r²SCAN gives HfVNbN3 (I4mm) (on the lattice of HfTiNbN3) a ⟨d_NN⟩ of 2.112 Å and an average distance from the V site to its 6 nearest neighbors of 2.219 Å.
GGA-PBEsol predicts that VAlB (Cmcm) (on the lattice of MoAlB) has a ⟨d_NN⟩ of 2.097 Å and an average distance from the V site to its 6 nearest neighbors of 2.298 Å.